Computed values

AlTaN2 (P6_3/mmc), (10-10) surface / r2SCAN meta-GGA / surface energy γ: 2.5 J/m^2
Cs4Re2O9 (P4/n) / r²SCAN0 / calculated electronic band gap: 4.3 eV